magnesium-doped ZnO, rocksalt phase, doping level 4.17% of cation sites, stress-free, Zn$_{46}$Mg$_2$O$_{48}$ SQS supercell, one configuration by GGA-PBEsol (remark: not checked against measurements) => unit-cell parameter a 4.262 angstrom
interstitial chlorine in amorphous InGaZnO$_4$ quenched at 270 K/ps, at a site where it rests at charge -1 as a chloride ion, with Cl bonded to Zn at 2.47 Å, Zn at 2.52 Å, Ga at 2.53 Å, Fermi level at the conduction band minimum, against ½Cl2 by HSE06 (relaxed in HSE06) (remark: a learned potential made the glass; not checked against measurements; one site in one model) => energy required to form the defect in charge state -1 -0.52 eV
two-atom system of uncharged Xe and Au in free space, lowest electronic state obtained, classical binary collision, repulsive part of the potential only, energy in the centre-of-mass frame by scalar-relativistic LDA (remark: not checked against measurements) => elastic momentum-transfer cross section Q$_m$ at 100 eV 5.84 Å², elastic momentum-transfer cross section Q$_m$ at 300 eV 3.89 Å², elastic momentum-transfer cross section Q$_m$ at 1000 eV 2.29 Å², elastic momentum-transfer cross section Q$_m$ at 3000 eV 1.28 Å²
rutile tin dioxide [#136], Zn$_{Sn}$ center, charge -2, atom: Sn with 6 O at 2.01 to 2.10 Å, 3.1 Å from the defect by PBEsol ΔSCF on r2SCAN geometries (remark: such values missed their lab check, which had only other elements) => Sn 3d binding energy shift with respect to the pristine bulk -0.92 eV
slab model of the orthorhombic Pca21 HfO$_2$ (111) surface (free-standing, 5 cation layers), polar axis along c, 5 H$_2$O adsorbed on each surface per 45 Å² cell by LDA on r2SCAN+rVV10 geometries (remark: not checked against measurements; includes the effect of the field from its faces' net charge) => surface excess energy per unit area relative to the parent crystal and gaseous H$_2$O at 0 K, averaged over both sides -0.934 J m-2, E$_{rel}$ w.r.t. monoclinic P21/c bulk and H$_2$O(g) at 0 K -213.2 meV per cation
Mo(CO)6 adsorbed on bare Ir(111), coverage 0.98 per nm², intact by rev-vdW-DF2 (remark: at best metastable, as a reacted form is lower in r2SCAN+rVV10) => d$_{min}$(C_ads-Ir_surf) 1.91 angstrom
rhombohedral YOF [R-3m], C on O's site by r2SCAN with HSE06 band edges (remark: a charge may not be stable) => ZPL position for electron capture by a center of charge +2 3.41 eV, Franck-Condon shift d$_{FC}$ for capture of an electron by a center of charge +2 1.35 eV, mean phonon energy of the q → q − 1 electron-capture transition with q = +2 67 meV, lower bound on the HR factor for electron capture at charge +2 20.1, classical nonradiative multiphonon (NMP) barrier for electron capture in charge state +2 0.78 eV, emission bandwidth at 300 K for electron capture by a center of charge +2 0.77 eV
Si3≡Si• center with its central Si replaced by P near the interface between HfO$_2$ and Si(001), 0.6 Å deep in Si, interface 1, top HfO$_2$/Si(001) interface by r²SCAN (remark: one site in one model; shallow levels aren't counted) => stable charge state throughout the Si band gap 0.00 e